Formula & Space group & Functional & Formation energy [eV atom⁻¹] \\
\hline
CuAgAu & C2/m & r2SCAN & -0.03 \\
Ni$_{14}$FeNb & P4/mmm & r2SCAN & -0.05 \\
V$_{5}$Li$_{3}$O$_{8}$ & C2/m & r2SCAN+U & -2.40 \\
CoRb$_{2}$Br$_{5}$ & Pmmm & r2SCAN+U+rVV10 & -1.20 \\
Sn$_{2}$NaF$_{5}$ & P4$_{2}$/nbc & r2SCAN & -2.58 \\
Sr(BF4)F & C2/c & r2SCAN & -3.54 \\
La3CuO & Pnma & r2SCAN & -1.28 \\
Au$_{11}$Ba & I4$_{1}$/amd & r2SCAN & -0.23 \\